Within r2SCAN meta-GGA, fcc iridium (111) surface with 7.8 nitrogen atoms per square nanometer, deposited at random sites and annealed (mean of 2 samples, 102 Å² surface cell) is found to have a mean Ir-N bond length between added atoms and the substrate of 1.97 Å.